Computed values

PBEsol predicts that the Σ75 (7-51)[11-2] symmetric tilt grain boundary in rock-salt MgO (remark: from thin grains and few k-points, so it can be tenths of an eV off; the two grains' band edges are offset, which narrows the gap) has a calculated band gap of 3.47 eV.
r2SCAN gives an ordered substitutional alloy with S occupying 1/8 of the N sites in aluminum nitride in P6₃mc (wurtzite, charge-neutral Al₈N₇S supercell, space group P3m1, (101̄0)[1̄21̄0] shear, other stress components relaxed) (remark: run without spin, though a magnetic state lies lower at the highest stress; on a coarse k-mesh that may miss the band edges) a HOMO–LUMO gap at the maximum r2SCAN stress (zero if the dopant introduces carriers) of 0.00 eV.
r2SCAN gives gallium nitride in P6₃mc (hexagonal wurtzite, tensile loading parallel to [0001], cell otherwise free to deform) (remark: on a coarse k-mesh that may miss the band edges) an Eg at the highest stress reached with r2SCAN of 0.92 eV.
HSE06 on r2SCAN geometries predicts that an ordered substitutional alloy with Pb occupying 1/16 of the Si sites in silicon in Fd3̄m (cell formula Si₁₅Pb, SG F4̄3m, charge 0, shear plane (111), shear direction [112̄], other σij = 0) (remark: on a coarse k-mesh that may miss the band edges) has a HOMO–LUMO gap at the maximum r2SCAN stress (zero if the dopant introduces carriers) of 0.00 eV.